Calculated properties

formula	symmetry	system	method	remark	result
the gas-phase silylation TaH3Cp2 + SiH4 → TaH2(SiH3)Cp2 + H2	-	-	r²SCAN-D4 on a saddle from the learned potential OrbMol-v2	not checked against measurements; DFT didn't confirm this saddle	transition-state electronic energy relative to the separated reactants (singlet path) 125.6 kJ/mol
(-111)-oriented monoclinic HfO2 with a bare surface	-	band of the antisymmetric Hf-O stretch of O bonded to four Hf (one mode per cell) at the reacting site after the step HfCl3* → HfCl2* + Cl* (earlier: HfCl4 dissociates at its bond to Cl), 1.3 nm² cell	r²SCAN+rVV10	such values missed their lab check in r2SCAN+rVV10; the product may have lower forms; less sure, as it couples to atoms that were held	harmonic wavenumber 563 cm-1
the gas-phase dissociative ionization e⁻ + W(CO)5(SMe2) → W(CO)5 + Me2S⁺ + 2 e⁻	-	-	ωB97M-V//ωB97X-D3(BJ)	not checked against measurements	thermochemical threshold energy at 0 K 10.15 eV
InAlP2 (P-4m2) with Se on 1.56% of the P sites (3.4×10²⁰ cm⁻³)	-	ordered alloy, periodic array of neutral dopants, at the undoped r2SCAN lattice, no spin-orbit coupling	TASK on r²SCAN geometries	not checked against measurements	band velocity relative to the undoped band's (corrected for the array's band folding, at the Fermi surface) 1; spectral weight kept by the unfolded band (at the Fermi surface) 92 %; share of the band on Se (at the Fermi surface) 1.5 %; share of the band on the replaced atom before doping (at the Fermi surface) 0.7 %
gaseous InBr3(py)	-	name: tribromo(pyridine)indium	G0W0@ωB97X-D3(BJ)//ωB97X-D3(BJ)	not checked against measurements	binding energy of occupied level 20 (counted from the highest, with levels of like energy grouped) 26.6 eV; binding energy of occupied level 21 (counted from the highest, with levels of like energy grouped) 30.7 eV
amorphous gallium zinc oxide with an atomic Ga:Zn ratio of 5:1	-	Ga atom (bonded to 5 O at 1.86 to 2.06 Å), defect-free, quenched sample 7	r²SCAN with semicore states	such values missed their lab check; a learned potential made the glass	quadrupole coupling C_Q of ⁷¹Ga -10.6 MHz
OsAl	Pm-3m	Rh migration by the vacancy mechanism, on Os's site, paired with a vacancy of Os, rich limits set by the pure elements or spontaneous vacancies, ignoring other compounds	RPBE on r²SCAN geometries	the same calculation in r2SCAN missed its lab check; diffusion in real samples may be far faster	activation energy of diffusion with equilibrium vacancies (Os-rich) 3.97 eV; activation energy of diffusion with equilibrium vacancies (Al-rich) 3.24 eV
ZrO2 (polar orthorhombic, No. 29) doped with Si and Ti on 3.12% and 3.12% of the cation sites respectively	-	stress-free, one quasi-random Zr30SiTiO64 cell	r²SCAN+rVV10	not checked against measurements; the polar phase is strongly distorted	mean optical permittivity 5.02
H solute at the fcc Al Σ3 (111)[1-10] STGB (coherent twin)	-	interstitial, 1.21 solute atoms per nm²	r2SCAN	the solute's site lies off the boundary plane	shortest H-Al distance 1.79 Å; expansion normal to the boundary, relative to the clean one 0.00 Å
reaction Ni(tmeda)Cl2(g) + SiH4(g) → Ni(s) + tmeda(g) + SiCl2(g) + 2 H2(g)	-	tmeda: tetramethylethylenediamine	RPBE//rev-vdW-DF2	this method missed its lab check, putting depositions too far uphill	electronic reaction energy 0.24 eV; reaction free energy with each gas at 1 bar (200 °C) -1.43 eV; reaction free energy with each gas at 1 bar (300 °C) -1.74 eV; reaction free energy with each gas at 1 bar (400 °C) -2.04 eV
interstitial O at the Σ5 (210)[001] symmetric tilt grain boundary in rock-salt TiN	-	one solute atom per 0.80 nm²	RPBE	not checked against measurements	segregation energy from an interstitial site in bulk TiN (negative if bound) (most stable site) -5.00 eV
the reaction CH2CCH(CH2)O* → CH2CH(O)CCH* + H* on Rh(100)	-	-	rev-vdW-DF2	not checked against measurements	reaction energy (each species adsorbed separately) -0.37 eV
m-ZrO2	-	Ga_Zr–F_O center, charge -1, spin 1/2, on the O site with 3 Zr at a mean 2.09 Å, about C1 symmetry, nucleus: O with 1 Ga at 2.04 Å and 3 Zr at 2.13 to 2.25 Å, 2.04 Å from the atom with the most spin	DD-PBE0 on HSE06 geometries	this charge is never the stable one	isotropic ¹⁷O hyperfine coupling a -51.8 MHz; axial ¹⁷O hyperfine coupling b (A∥ = a + 2b) -3.91 MHz; quadrupole coupling eQVzz/h of ¹⁷O -2.11 MHz; net spin on the atom (in its Voronoi cell) 0.036 electrons
amorphous indium gallium oxide with an atomic In:Ga ratio of 2:1	-	O atom (bonded to 3 In and 1 Ga; 3.03 Å from the defect) at interstitial H (charge -1; as a hydroxyl; nearest metals In at 2.5 Å, Ga at 2.6 Å, In at 2.6 Å, In at 2.7 Å and In at 3.3 Å)	HSE06 on r²SCAN geometries	such values missed their lab check; a learned potential made the glass; metals trap two of the electrons, and in HSE06 such forms are almost never as stable as charge +1	quadrupole coupling C_Q of ¹⁷O 3.25 MHz
gas-phase OA reaction Ir(hfac)(CO)2 + SiH4 ⟶ IrH(SiH3)(hfac)(CO)2	-	hfac: hexafluoroacetylacetonate	transition-state theory with Eckart tunneling on r²SCAN-D4//ωB97X-D3(BJ)	the same calculation in ωB97M-V missed its lab check on rates; may be far slower at low pressure	log10 of the rate constant in cm³ molecule⁻¹ s⁻¹ (100 °C, high-pressure limit) -20.0; log10 of the rate constant in cm³ molecule⁻¹ s⁻¹ (200 °C, high-pressure limit) -18.6; log10 of the rate constant in cm³ molecule⁻¹ s⁻¹ (300 °C, high-pressure limit) -17.6; log10 of the rate constant in cm³ molecule⁻¹ s⁻¹ (400 °C, high-pressure limit) -16.9
gas-phase reaction HfCl2F2 + HF → HfClF3 + HCl	-	-	PBE0-D3(BJ)//ωB97X-D3(BJ)	the same calculation in ωB97M-V missed its lab check on activation energies	activation enthalpy at 298 K (from separated reactants, singlet path) -12.2 kJ/mol
Mo(111)/wz-Al0.86B0.14N(0001)/Mo(111) heterostructure under short-circuit conditions	-	8 cation planes thick, ordered alloy with zigzag chains of the rarer cation, bcc Mo strained to fit the film, abrupt single-domain model, planes counted from the interface that the polarization points away from	r²SCAN+rVV10	not checked against measurements	density of states at the Fermi level in cation plane 1 0.0060 per eV per cation; density of states at the Fermi level in cation plane 2 0.00056 per eV per cation; density of states at the Fermi level in cation plane 3 6.9e-05 per eV per cation; density of states at the Fermi level in cation plane 4 1.5e-05 per eV per cation; density of states at the Fermi level in cation plane 5 8.3e-05 per eV per cation; density of states at the Fermi level in cation plane 6 0.00050 per eV per cation
IrSi	Pnma	migration of the Ar interstitial, on the way Ar takes a site of Si and pushes that atom out, in the fastest direction, along [010], under 1 bar of Ar, as if the solution stayed dilute and no compound formed	r²SCAN + harmonic transition-state theory	not checked against measurements; the small cell strains the interstitial, raising its energy; the small cell strains the saddle, raising its energy; one saddle of the network is mostly a move of host atoms, with an assumed prefactor; a lower path may have been missed	log10 of the permeability in atoms/(m s) (100 °C) -126.7; log10 of the permeability in atoms/(m s) (400 °C) -63.7; log10 of the permeability in atoms/(m s) (800 °C) -34.5
SiClI* dissociation to SiCl* and I* on C54-phase TiSi2(131) with mixed Si/Ti termination (indexed with a < b < c)	-	-	harmonic transition-state theory on r²SCAN+rVV10//rev-vdW-DF2	the same calculation in rev-vdW-DF2 missed its lab check on barriers; no saddle was found on the path; further bonds break past the saddle	log10 of the forward rate constant in s⁻¹ (200 °C) 12.9; log10 of the forward rate constant in s⁻¹ (300 °C) 13.0; log10 of the forward rate constant in s⁻¹ (400 °C) 13.1; log10 of the backward rate constant in s⁻¹ (300 °C, per site at unit coverages) 12.2
an In vacancy near the interface of pseudomorphic In0.5Ga0.5As on InP(001)	-	2.2 Å into the In0.5Ga0.5As from interface 1, at a site bonded to 4 As	HSE06	one site in one model; one charge is only metastable; the defect moves or rebonds away from this site; this method missed its lab check; includes rebonding	vertical level above valence band of In0.5Ga0.5As (charge +2 to +1) 0.21 eV; relaxation energy after the vertical transition (charge +2 to +1) 0.61 eV; mass-weighted displacement ΔQ between the charge states (+2/+1) 7.5 amu^½ Å
cyclo-CCCHCHCHCH adsorbed on the Si/Ti-terminated Ti5Si3(0001) surface	-	-	rev-vdW-DF2	the program warned about an electronic state	shortest bond from adsorbate C to surface Ti 2.14 Å; shortest bond from adsorbate C to surface Si 1.98 Å; longest C-C bond length within the adsorbate 1.44 Å
BN	F-43m	C on N's site next to a vacancy of B, charge -1, spin 1/2, about Cs symmetry, nucleus: B with 4 N at 1.50 to 1.58 Å, 1.5 Å from the atom with the most spin, mean of 2 alike	DD-PBE0 on HSE06 geometries	-	isotropic ¹¹B hyperfine coupling a -13.5 MHz; axial ¹¹B hyperfine coupling b (A∥ = a + 2b) 1.88 MHz; quadrupole coupling eQVzz/h of ¹¹B -0.64 MHz; net spin on the atom (in its Voronoi cell) -0.006 electrons
adsorbed Ag monomer on compressively strained Cu(110) (3%, biaxial)	-	-	transition-state theory on PBEsol with r²SCAN+rVV10's prefactor	not checked against measurements	rate per path of hopping in the second easiest direction (25 °C) 0.00038 s⁻¹; rate per path of hopping in the second easiest direction (100 °C) 0.59 s⁻¹; rate per path of hopping in the second easiest direction (250 °C) 2600 s⁻¹; rate per path of hopping in the second easiest direction (400 °C) 270000 s⁻¹
gas-phase protolysis Cu(dmap)2 + CH3CH(CH3)OH → Cu(CH3CH(CH3)O)(dmap) + Hdmap	-	Hdmap: 1-dimethylamino-2-propanol, dmap: 1-dimethylamino-2-propoxide	transition-state theory with Eckart tunneling on ωB97M-V//ωB97X-D3(BJ)	this method missed its lab check on rates; in ωB97M-V at 300 °C it's limited by the products' separation, so only an upper bound; overstated, as the saddle lies below the reactants	log10 of the rate constant in cm³ molecule⁻¹ s⁻¹ (100 °C, high-pressure limit) -20.2; log10 of the rate constant in cm³ molecule⁻¹ s⁻¹ (200 °C, high-pressure limit) -17.7; log10 of the rate constant in cm³ molecule⁻¹ s⁻¹ (300 °C, high-pressure limit) -16.1; log10 of the rate constant in cm³ molecule⁻¹ s⁻¹ (400 °C, high-pressure limit) -15.7